Q: What does DFT-LDA give for PtCuAl₂ [Cmme, orthorhombic]?
A: The cell volume per atom is 13 Å³/atom.

Task: estimate the DFT (PBEsol) result for TiV₄W [F-43m, cubic] ((001) biaxial strain, ε = -1%).
Answer: cell volume per atom 14 Å³/atom

Task: estimate the DFT-LDA result for AlB₂N₃ [P6₃mc, hexagonal] (P = 8 GPa).
Answer: cell volume per atom 7 Å³/atom

Task: estimate the DFT (PBEsol) result for HgAlSBr [Cm].
Answer: cell volume per atom 28 Å³/atom